Simulation summary

gallium monoarsenide (GaAs), (110) surface, film 6.1 angstroms in thickness by LDA → E_vac − E_CBM 4.78 eV [measured: electron affinity 4.07 eV (single crystal, (110) face, photoelectric threshold minus gap)]
CdHgS2, (11-20) thin film, ~8 Å thick ({110} of the parent cubic lattice), outermost S replaced by Te by HSE06@PBE → E_vac − E_CBM 3.93 eV
rhombohedral GaAlSb2 in R3m, no. 160, (11-20) surface, film 4.4 angstroms in thickness by PBE+D3(BJ) → E_vac − E_CBM 3.72 eV
wurtzite cadmium(II) selenide, (10-10) surface, film 11.4 angstroms in thickness by HSE06+D3(BJ) → E_vac − E_CBM 4.26 eV [measured: CdSe (P63mc): electron affinity 4.95 eV (approximate value)]